Calculated properties

ordered PtS1.5Se0.5 in P3m1, Se_S⁰ center (site 3 of 6), supercell size: 36 atoms, reference: pure elements
functional: PET-OMAD-S (machine-learned potential)
remark: doubtful: it includes the strain energy of another functional's geometry
formation energy: 0.03 eV

intermetallic Ca2YZn3 in P4/mmm, (110) surface plane, 10.1 Å thick film
functional: PBEsol
calculated band gap: 0.00 eV